Simulation summary

compound; system; theory; remark; segregation energy from a substitutional site in bulk Ru (negative if bound) [eV]
hcp Ru Σ13 (31-40)[0001] symmetric tilt grain boundary containing Ag; Ru substitutional site, 0.7 Å off the boundary plane, 1 solute/0.83 nm²; r2SCAN meta-GGA; this method missed its lab check; -0.39